Simulation summary

Crystal	Symmetry	System	Theory	Remark	Result
underdense amorphous InGaZnO4 of density 5.53 g/cm³	-	In atom (bonded to 5 O; 2.53 Å from the defect) at interstitial H (charge +1; as a hydroxyl; nearest metals In at 2.5 Å, In at 2.6 Å, Ga at 2.9 Å, In at 3.2 Å and In at 3.5 Å)	LAK on r²SCAN geometries	such values missed their lab check, which had only other elements; a learned potential made the glass	nuclear quadrupole interaction constant C_Q(¹¹⁵In) 331 MHz
ordered Hf0.5Zr0.5O2	Pc	pair made of a W dopant on a Hf site and a Sr dopant on a Hf site (WHf–SrHf), chemically ordered alloy, most stable configuration at every charge state	HSE	it may have changed its form; not checked against measurements	ΔEf (q = 0) at a hydrostatic volume change ΔV/V0 = +1.5% -210 meV; formation energy at +2% (001) biaxial strain relative to the unstrained crystal, q = 0 -569 meV
hydroxylated m-HfO2(-111) with terminal and bridging OH coverages of 2.3 and 2.3 nm⁻²	-	O atom (bonded to S; accepting an H bond from O) of intact adsorbed SOCl2, at a coverage of 0.76/nm²	r²SCAN on r²SCAN+rVV10 geometries	partly dissociated, with a bond stretched by over 18%; at best metastable, as a reacted form is lower	net Bader charge of the oxygen atom in the ground state -1.25 e; final-state partial charge on O from Bader analysis, including the charge of the core hole -0.74 e; screening electrons gained by the adsorbate with the core hole (Bader count, which overstates charge transfer) 0.30
Al6 Re1	Cmcm	at stoichiometry	PBEsol + transition-state theory with r²SCAN vibrations	the same calculation in r2SCAN missed its lab check on diffusion in compounds; a lower path may exist	diffusion activation energy Q of Al along [010] for net transport, not tracer diffusion, at 300 °C 1.80 eV; lg D of Al parallel to b at 100 °C, mass-transport diffusivity rather than tracer diffusivity, D in cm² s⁻¹ -26.3; lg D of Al parallel to b at 300 °C, mass-transport diffusivity rather than tracer diffusivity, D in cm² s⁻¹ -17.8; lg D of Al parallel to b at 400 °C, mass-transport diffusivity rather than tracer diffusivity, D in cm² s⁻¹ -15.4
BN	F-43m	Zr on B's site, neutral, 1 unpaired electron, 1e20 defects/cm³	PBEsol (partly with r²SCAN force constants) + T-matrix and Boltzmann transport	the same calculation in r2SCAN missed its lab check; leaves out scattering by the defect's spin or reorientation; from a small supercell, whose images affect the defect strongly; the force constants are rough; sensitive to a small gap between the defect's levels	mean phonon-defect scattering rate at 3 THz (mass perturbation only) 1.3 ns⁻¹; mean phonon-defect scattering rate at 4 THz (mass perturbation only) 6.0 ns⁻¹; mean phonon-defect scattering rate at 6 THz (mass perturbation only) 130 ns⁻¹; mean phonon-defect scattering rate at 8 THz (mass perturbation only) 520 ns⁻¹; mean phonon-defect scattering rate at 12 THz (mass perturbation only) 78 ns⁻¹; mean phonon-defect scattering rate at 16 THz (mass perturbation only) 63 ns⁻¹
hydroxylated (0001) surface of wurtzite ZnO with 5.6 bridging OH groups per nm²	-	surface Zn atom (bonded to 3 O, and to Cl of the adsorbate; 1.3 Å below the adsorbate-free surface's top heavy atom) beside the adsorbed product of the step O-SnCl3* + H2O → O-SnCl2(OH)* + HCl (earlier: SnCl4 binds at O-H and loses Cl as HCl), at a coverage of 0.92/nm²	PBEsol ΔSCF on r²SCAN+rVV10 geometries	its lab check passed, but had no case like this; the slab has an unscreened polarization field; the slab's own field lowers the top's lines by roughly 0.2 eV against the substrate's; the product may have lower forms	zinc 2p3/2 core-electron binding energy shift (ΔCEBE) from the same level in the substrate 0.12 eV
oxygen interstitial near the interface between orthorhombic Hf0.5Zr0.5O2(100) and amorphous SiO2	-	z = 4.4 Å into a-SiO2 (z = 0 at interface 1), nearest bonded atoms 2 Si at q = 0 and 2 Si at q = -2	TASK	one site in one model; the defect moves or rebonds away from this site; not converged with the cell's size; its depth differs with its charge; the same calculation in HSE06 missed its lab check	U_eff (q = -1) 2.47 eV
CuCl2(001)	-	top Cu atom (originally bonded to 4 Cl) carrying 1 CF3COO (the surface has 1 Cl fewer), 1.67 nm² cell	r²SCAN+rVV10	a lower magnetic state may exist	q_Bader(Cu) 1.07 e; sum of the Bader charges of the ligands -0.67 e; outward displacement of the Cu atom -0.01 Å; d_min(Cu–surface) 2.25 Å; number of remaining Cu–surface bonds 3
4H-SiC	P63mc	Ga on Si's site next to interstitial H, 4H polytype, charge 0, on the Si site with 4 C at 1.89 to 1.90 Å	r²SCAN	such values missed their lab check	initial-state EB(defective) − EB(pristine) for C 1s, averaged over 2 atoms 3.2 Å from the defect center 0.08 eV; initial-state Si 2p BE shift vs. pristine bulk (one atom, 3.3 Å from defect center) -0.07 eV; initial-state EB(defective) − EB(pristine) for Si 2p, averaged over 2 atoms 3.4 Å from the defect center -0.11 eV; initial-state EB(defective) − EB(pristine) for Si 2p, averaged over 2 atoms 3.6 Å from the defect center -0.08 eV; initial-state C 1s BE shift vs. pristine bulk (one atom, 5.1 Å from defect center) -0.11 eV
gas-phase dissociative electron attachment e⁻ + NbF4(NEtMe) → NbF3(NEtMe) + F⁻	-	-	B2GP-PLYP-D3(BJ)//ωB97X-D3(BJ)	not checked against measurements	thermochemical onset at 0 K 1.95 eV
a Se vacancy with added F near the interface of amorphous Al2O3 on monolayer WSe2	-	1.6 Å into the monolayer WSe2 from interface 1	HISS	one site in one model; one charge is only metastable; the same calculation in HSE06 missed its lab check	trap level Et(-2/-3) measured from EV of the WSe2 monolayer 2.13 eV
Ta(CH3O)5(NH2)(a) + H(a) → Ta(CH3O)4(NH2)(a) + CH3OH(a) on an ε-TaN(10-11) slab terminated by N atoms	-	-	RPBE//rev-vdW-DF2	-	Ea relative to separately adsorbed reactants 1.54 eV